Simulation summary

HSE06 ΔSCF on HSE06+D3(BJ) geometries run on amorphous HfO2 on single-layer WSe2, added F atom (bonded to 1 Hf at 1.94 Å; 0.1 Å into the monolayer WSe2 from the interface) at a Se vacancy with added 2 F (charge 0; 1.3 Å into the monolayer WSe2 from the interface) in a stack (remark: atoms' shifts narrowly missed their lab check; one small model of the interface) finished: core-level F 1s binding energy (from the valence band maximum of monolayer WSe2, calibrated to one measured line) = 683.10 eV
HSE06 ΔSCF on r2SCAN+rVV10 geometries run on bare (001) surface of monoclinic HfO2, F atom (bonded to B, and to Hf of the surface; F-B 1.45 Å, F-surface Hf 2.29 Å) of intact adsorbed BF3, θ = 0.95 nm⁻² (remark: its lab check passed, but had no case like this; the surface is metastable, as it has a lower form; partly dissociated, with a bond stretched by over 18%; at best metastable, as a reacted form is lower; a bond of the surface opens) finished: core-level F 1s binding energy (from the vacuum level of the adsorbate-free surface, calibrated to one measured line) = 692.15 eV
PBEsol ΔSCF on r2SCAN+rVV10 geometries run on fluorinated wurtzite ZnO(10-10) (F coverage 11.9 nm⁻²), surface F atom (bonded to 3 Zn; 3.0 Å below the adsorbate-free surface's top heavy atom; one of 2 alike) beside reacted BCl3 (split into BCl2 (on O) and Cl (on Zn)), θ = 0.75 nm⁻² (remark: its lab check passed, but had no case like this; the surface is metastable, as it has a lower form; other products may be lower) finished: core-level F 1s binding energy (from the vacuum level of the adsorbate-free surface, calibrated to one measured line) = 690.93 eV